monoclinic tricopper silicide (Cu3Si) (space group C2/m, no. 12), neutral copper-site vacancy (site 2 of 3), 32-atom cell by r2SCAN+rVV10 => near-Fermi-level density of states (DOS, window half-width ≈ 0.4 eV) 0.298 states/eV per atom
tetragonal palladium copper antimonide Pd12CuSb3 (space group P4/mmm, no. 123) by BEEF-vdW => near-Fermi-level density of states (DOS, window half-width ≈ 0.4 eV) 0.529 states/eV per atom
orthorhombic Fe3Sr2O3S2 (space group Pbam, no. 55), sulfur-site bismuth, 1 in 8 by r2SCAN+rVV10 => near-Fermi-level density of states (DOS, window half-width ≈ 0.4 eV) 0.228 states/eV per atom, spin polarization around the Fermi energy -58.23 %, net magnetic moment of the simulation cell (spin only) 47 μ_B, largest on-site spin moment 3.514 μ_B
cubic Pd-In compound Pd3In (space group Pm-3m, no. 221) by optB88-vdW => near-Fermi-level density of states (DOS, window half-width ≈ 0.4 eV) 0.751 states/eV per atom
marcasite-type ruthenium dinitride, ruthenium-site gold, 1 in 8 by optB86b-vdW => near-Fermi-level density of states (DOS, window half-width ≈ 0.4 eV) 0.390 states/eV per atom
MnAu7In2Sb2 (space group I4/mmm) by GGA-PBEsol (remark: not the ground state) => near-Fermi-level density of states (DOS, window half-width ≈ 0.4 eV) 0.450 states/eV per atom, spin polarization around the Fermi energy -12.65 %, largest on-site spin moment 4.189 μ_B
trigonal niobium tungsten aluminum carbide Nb3WAl2C2 (space group P3m1, no. 156), carbon-site phosphorus (next to 6 Nb), 1 in 8 by GGA-PBEsol => near-Fermi-level density of states (DOS, window half-width ≈ 0.4 eV) 0.407 states/eV per atom
rhombohedral aluminum zirconium carbide Al4Zr2C5 (space group R-3m, no. 166), aluminum-site bismuth (site 1 of 2), 1 in 12 by HSE => near-Fermi-level density of states (DOS, window half-width ≈ 0.4 eV) 0.063 states/eV per atom